Relaxed structures from a DFT study of the reaction CuI* → Cu* + I* on Al-terminated θ-CuAl2(001) precovered with 19.2 H per nm²

They can include metastable forms and reference structures, such as a clean host or a free molecule. Learned potentials proposed many of the starting structures, and made any amorphous part.

A slab (Al64Cu24H28), relaxed in rev-vdW-DF2 with the first 48 atoms held:
116
Lattice="12.0884 0 0 0 12.0884 0 0 0 22.5" pbc="T T F"
Al 3.979 0.957 6
Al 10.023 0.957 6
Al 0.957 2.065 6
Al 7.001 2.065 6
Al 5.088 3.979 6
Al 11.132 3.979 6
Al 2.065 5.088 6
Al 8.11 5.088 6
Al 3.979 7.001 6
Al 10.023 7.001 6
Al 0.957 8.11 6
Al 7.001 8.11 6
Al 5.088 10.023 6
Al 11.132 10.023 6
Al 2.065 11.132 6
Al 8.11 11.132 6
Cu 0 0 7.218
Cu 6.044 0 7.218
Cu 3.022 3.022 7.218
Cu 9.066 3.022 7.218
Cu 0 6.044 7.218
Cu 6.044 6.044 7.218
Cu 3.022 9.066 7.218
Cu 9.066 9.066 7.218
Al 2.065 0.957 8.435
Al 8.11 0.957 8.435
Al 5.088 2.065 8.435
Al 11.132 2.065 8.435
Al 0.957 3.979 8.435
Al 7.001 3.979 8.435
Al 3.979 5.088 8.435
Al 10.023 5.088 8.435
Al 2.065 7.001 8.435
Al 8.11 7.001 8.435
Al 5.088 8.11 8.435
Al 11.132 8.11 8.435
Al 0.957 10.023 8.435
Al 7.001 10.023 8.435
Al 3.979 11.132 8.435
Al 10.023 11.132 8.435
Cu 0 0 9.653
Cu 6.044 0 9.653
Cu 3.022 3.022 9.653
Cu 9.066 3.022 9.653
Cu 0 6.044 9.653
Cu 6.044 6.044 9.653
Cu 3.022 9.066 9.653
Cu 9.066 9.066 9.653
Al 5.166 3.937 10.721
Al 8.12 5.125 10.81
Al 10.078 7.044 10.93
Al 4.205 7.2 10.944
Al 7.242 7.887 10.947
Al 4.21 1.165 10.998
Al 10.246 1.194 10.98
Al 1.174 1.819 10.966
Al 7.066 2.01 10.955
Al 10.871 4.242 10.987
Al 1.848 4.847 10.951
Al 1.176 7.864 10.971
Al 10.897 10.227 10.957
Al 4.838 10.255 10.979
Al 1.812 10.853 10.984
Al 7.889 10.912 10.959
H 12.067 3.018 11.181
H 0.037 9.088 11.209
H 6.033 9.062 11.191
H 3.018 12.044 11.179
H 9.099 12.063 11.221
H 3.044 6.009 11.309
Cu 3.017 2.986 12.177
Cu 9.082 2.997 12.243
Cu 0.014 6.033 12.233
Cu 6.086 6.041 12.152
Cu 3.039 9.028 12.248
Cu 9.082 9.024 12.214
Cu 0.012 12.062 12.23
Cu 6.054 12.072 12.215
Al 6.774 3.882 13.072
Al 4.204 4.84 13.143
Al 7.838 1.101 13.538
Al 1.887 1.198 13.543
Al 4.965 1.988 13.546
Al 7.891 7.182 13.514
Al 10.9 7.853 13.517
Al 7.297 10.233 13.548
Al 10.944 1.734 13.576
H 12.086 3.022 13.555
H 8.545 3.759 13.568
Al 1.256 4.197 13.57
Al 10.343 4.884 13.623
Al 1.821 7.247 13.571
Al 4.86 7.818 13.57
H 0.023 9.063 13.562
H 6.023 9.086 13.564
Al 1.266 10.278 13.599
Al 10.329 10.813 13.569
Al 4.288 10.894 13.577
H 2.933 11.945 13.587
H 9.118 12.039 13.57
H 9.039 5.96 13.707
H 3.075 5.987 13.756
H 4.417 1.436 14.951
H 1.457 1.587 15.028
H 7.543 1.601 15.026
H 10.526 7.44 15.014
H 7.438 7.55 15.002
H 7.647 10.642 15.048
H 10.49 1.475 15.077
H 10.645 4.414 15.111
H 1.6 4.525 15.088
H 4.567 7.419 15.082
H 1.441 7.589 15.08
H 10.653 10.444 15.082
H 4.619 10.522 15.088
H 1.543 10.595 15.131
